Simulation summary

trigonal Si$_3$As$_4$ [P31c] (-3.6% equibiaxial strain in (0001)) was studied in PET-MAD-S 1.6+D3(BJ) (machine-learned potential), where its energy relative to the unstrained cell equals 21.86 meV/atom and its mean in-plane stress, positive in tension equals -4.342 GPa. rhombohedral Mg$_5$Zn$_2$O$_7$ [R$\bar{3}$m] (-2.25% strain along the [11$\bar{2}$0] axis, no transverse cell relaxation) was studied in CHGNet 0.3.0 (machine-learned potential), where its energy relative to the unstrained cell equals 3.855 meV/atom and its uniaxial stress, positive in tension equals -5.805 GPa. Within rigid-ion Morse (force field), hexagonal Zn$_2$Al$_2$O$_5$ [P6$_3$/mmc] (-2% equibiaxial strain in (10$\bar{1}$0)) is found to have an energy relative to the unstrained cell of 4.625 meV/atom and a mean in-plane stress, positive in tension of -3.635 GPa. Within PET-OMAD-S (machine-learned potential), tetragonal NaC [I4$_1$/acd] ((001)-plane biaxial strain: +2.25%, cell clamped out of plane) is found to have an energy relative to the unstrained cell of 4.016 meV/atom and a mean in-plane stress, positive in tension of 1.557 GPa. In6GaSb7 [R3m] (-0.8% biaxial strain in the (0001) plane) was studied in PET-OMAD-S (machine-learned potential), where its energy relative to the unstrained cell equals 1.092 meV/atom and its mean in-plane stress, positive in tension equals -0.646 GPa. Within PBE+D3(BJ), monoclinic Cu$_7$Zn [P2/m] (+1.6% equibiaxial strain in (001)) (remark: doubtful: it includes the strain energy of another functional's geometry) is found to have an energy relative to the unstrained cell of 15.17 meV/atom. Within DFT-PBE, trigonal SrCeO$_3$ [P3m1] (-1% equibiaxial strain in (0001)) is found to have an energy relative to the unstrained cell of 2.461 meV/atom and a mean in-plane stress, positive in tension of -2.357 GPa. A 2D form of Mo$_2$SeTe$_3$ (uniaxial ε = +1% along the shortest lattice translation) was studied in DFT-PBE, where its energy relative to the unstrained cell equals 0.791 meV/atom and its uniaxial stress, positive in tension equals 0.807 N/m. tetragonal CdZnTe$_2$ [P$\bar{4}$m2] (-1.2% equibiaxial strain in (110)) was studied in bond-order (force field), where its energy relative to the unstrained cell equals 1.960 meV/atom and its mean in-plane stress, positive in tension equals -0.862 GPa. Within DFT-PBEsol, MgZn3S4 [P3m1] (-2.4% uniaxial strain along [0001]) is found to have an energy relative to the unstrained cell of 3.979 meV/atom and a uniaxial stress, positive in tension of -2.543 GPa. Within DFT-PBE, orthorhombic PtNiGe$_2$ [Pmc2$_1$] (+2.4% equibiaxial strain in (001)) (remark: doubtful) is found to have an energy relative to the unstrained cell of 9.070 meV/atom. Within PET-MAD-S 1.6 (machine-learned potential), pre-perovskite PbTiO$_3$ (ε_[001] = -1%, uniaxial) is found to have an energy relative to the unstrained cell of 0.689 meV/atom and a uniaxial stress, positive in tension of -1.531 GPa. Within MACE-MPA-0 (machine-learned potential), half-Heusler LuNiSb [F$\bar{4}$3m] (+2.4% equibiaxial strain in (111)) is found to have an energy relative to the unstrained cell of 13.60 meV/atom and a mean in-plane stress, positive in tension of 4.276 GPa. tetragonal W$_3$MoO$_{12}$ [P4] (-0.75% equibiaxial strain in (001)) was studied in DFT-PBE, where its energy relative to the unstrained cell equals 0.633 meV/atom and its mean in-plane stress, positive in tension equals -0.915 GPa. cubic Ba$_3$SrO$_4$ [Pm$\bar{3}$m] (+0.75% [110]/[001] shear strain) was studied in PET-OMat-S+D3(BJ) (machine-learned potential), where its energy relative to the unstrained cell equals 0.148 meV/atom and its shear stress equals 0.284 GPa. Within PET-MAD-S 1.6 (machine-learned potential), rock-salt CaS [Fm$\bar{3}$m] (+0.75% equibiaxial strain in (001)) is found to have an energy relative to the unstrained cell of 1.162 meV/atom and a mean in-plane stress, positive in tension of 1.049 GPa. Within MACE-MPA-0+D3(BJ) (machine-learned potential), trigonal In$_4$Se$_3$S [P3m1] (-2% equibiaxial strain in (0001)) is found to have an energy relative to the unstrained cell of 7.227 meV/atom and a mean in-plane stress, positive in tension of -2.034 GPa. Within GFN1-xTB (tight binding), orthorhombic SnGe [I2$_1$2$_1$2$_1$] (-1.6% equibiaxial strain in (001)) is found to have an energy relative to the unstrained cell of 3.399 meV/atom and a mean in-plane stress, positive in tension of -1.241 GPa. Within DFT-PBEsol, tetragonal Ba$_2$TiSnO$_6$ [P4mm] (ε_[110] = +3%, uniaxial) is found to have an energy relative to the unstrained cell of 7.880 meV/atom and a uniaxial stress, positive in tension of 6.190 GPa. Within DFT-PBEsol, tetragonal Hf$_2$ZrNbO$_8$ [P$\bar{4}$m2] (-0.5% equibiaxial strain in (110)) is found to have an energy relative to the unstrained cell of 0.868 meV/atom and a mean in-plane stress, positive in tension of -2.178 GPa. Within DFT-PBEsol, Ga4TeSeS2 [Fmm2] (-1% uniaxial strain along [001]) is found to have an energy relative to the unstrained cell of 0.279 meV/atom and a uniaxial stress, positive in tension of -0.299 GPa. Within PET-MAD-S 1.6 (machine-learned potential), rhombohedral Sc$_4$InN$_5$ [R$\bar{3}$m] (ε_[11$\bar{2}$0] = -0.75%, uniaxial) is found to have an energy relative to the unstrained cell of 0.758 meV/atom and a uniaxial stress, positive in tension of -2.842 GPa. Within DFT-PBE, cubic perovskite CsHgF3 [Pm-3m] (-1.2% biaxial strain in the (001) plane) is found to have an energy relative to the unstrained cell of 1.734 meV/atom and a mean in-plane stress, positive in tension of -1.100 GPa. Within PET-MAD-S 1.6 (machine-learned potential), InGaPAs [R3m] (+2.4% biaxial strain in the (0001) plane, other dimensions held) is found to have an energy relative to the unstrained cell of 12.34 meV/atom and a mean in-plane stress, positive in tension of 3.220 GPa.